Calculated properties

With GGA-PBEsol, we obtain for Al2InPSb2 in No. 44 a bulk modulus of 58 GPa.

Calculations on a H_i^0 center in As3Sn3Y10 in No. 189 (32-atom supercell) with r²SCAN yield an average DOS within approximately ±0.4 eV of the Fermi level of 0.639 states/eV per atom.

With DD-PBE0, we obtain for Fe substituting for Se (site 1 of 2) in gamma-InSe in R3m (1 in 14) a total spin magnetic moment of the cell of 2 Bohr magnetons and a largest on-site spin moment of 3.015 Bohr magnetons.

With HSE, we obtain for GdAlF6 in Fm-3m a net magnetic moment μ of 0.88 μB per atom.